{"formula": "CH₂OH on Ir(211) with 1.6 preadsorbed MeCp ligands per nm²", "case": "surface cell area 1.82 nm²", "xc": "rev-vdW-DF2", "shortest C–Ir bond length between adsorbate and surface [angstrom]": 2.06, "shortest O–Ir bond length between adsorbate and surface [angstrom]": 2.26, "d(C–H) in the adsorbate [angstrom]": 1.10, "d(C–O) in the adsorbate [angstrom]": 1.50, "d(O–H) in the adsorbate [angstrom]": 0.98}